With hybrid DFT (HSE06), we obtain for the (10-10) surface of Y3Rh2Au3 [P-62m] (18.5 Å film) a vacuum work function of 3.34 eV.

Calculations on the (100) facet of B1 In2 P3 [I$\bar{4}$m2, tetragonal] (film thickness 7.5 Å) with DFT (LDA) yield a vacuum work function of 4.77 eV.

With hybrid DFT (HSE06), we obtain for a (001) film of HfGe (about 10 Å thick, with Ni for the outermost Ge) a vacuum work function of 3.95 eV.

With hybrid DFT (HSE06), we obtain for the (101) facet of Ir1 Nb5 Rh4 [P4/mmm, tetragonal] (film thickness 5.6 Å) a vacuum work function of 3.87 eV.